Simulation summary

When a Ga atom (with a share of the trapped electrons; neighbours O at 1.89, 1.90 and 1.93 Å; nearest metal Zn at 2.42 Å; 3.73 Å from the defect) at interstitial H (charge -1; as a hydroxyl; nearest metals Zn at 2.4 Å, Zn at 2.6 Å, In at 2.8 Å, Zn at 3.2 Å and In at 3.3 Å) in InGaZnO4 in a low-density amorphous state at 5.53 g/cm³ is calculated with LAK on r²SCAN geometries (remark: such values missed their lab check; a learned potential made the glass; metals trap two of the electrons, and in HSE06 such forms are almost never as stable as charge +1), the ⁷¹Ga QCC (C_Q) is -23.8 MHz and the asymmetry parameter η of the electric field gradient tensor is 0.19.